Calculated properties

[vdW-DF-C09] SnPtS3Te (P3m1), N substituting for S (site 2 of 3), 1 in 12 (remark: doubtful: it includes the strain energy of another functional's geometry): substitution energy = 3.04 eV
[HSE] hexagonal MnTaGe (P-62m), W-for-Ta substitution (W(Ta)), 1 of 9 replaced (remark: doubtful: it includes the strain energy of another functional's geometry): substitution energy = 1.00 eV
[PET-MAD-S 1.6 (machine-learned potential)] cubic Al2RuTi (F-43m), Zr-for-Ti substitution (Zr(Ti)), 1 of 16 replaced: substitution energy = 0.28 eV
[PET-OMat-S (machine-learned potential)] monoclinic Sn3O4 (P2_1/c), Ru-for-Sn substitution (Ru(Sn)) (3-fold site), 1 of 12 replaced (remark: doubtful: it includes the strain energy of another functional's geometry): substitution energy = 4.27 eV
[rMS-RPBEl] trigonal Al3FeTi3Si2 (P31m), Ga-for-Si substitution (Ga(Si)), 1 of 6 replaced (remark: doubtful: it includes the strain energy of another functional's geometry): substitution energy = 0.13 eV
[SevenNet-0 (machine-learned potential)] tetragonal Al4Ir5Hf (P4/mmm), Ag-for-Ir substitution (Ag(Ir)) (13-fold site), 1 of 20 replaced: substitution energy = 1.74 eV
[PET-OMat-S (machine-learned potential)] chalcopyrite ZnSiP2, Mg-for-Si substitution (Mg(Si)), 1 of 10 replaced: substitution energy = 1.21 eV
[MACE-MPA-0 (machine-learned potential)] Nb6VPd (I4/mmm), Pt substituting for Pd, 1 in 4: substitution energy = -0.95 eV
[HSE] ZrRuSb (F-43m), Pb substituting for Sb, 1 in 8: substitution energy = 1.66 eV
[r²SCAN] tetragonal HfCo2Si2 (I4/mmm), Bi-for-Si substitution (Bi(Si)), 1 of 10 replaced: substitution energy = 4.21 eV
[vdW-DF3-opt2] BaZrF6 (Cmme), Cl substituting for F (3-fold site), 1 in 24 (remark: doubtful: it includes the strain energy of another functional's geometry): substitution energy = 2.70 eV
[r²SCAN] monoclinic Zr2Hf5C3N4 (Cm), Ti-for-Zr substitution (Ti(Zr)) (next to 3 C and 3 N), 1 of 6 replaced: substitution energy = 0.39 eV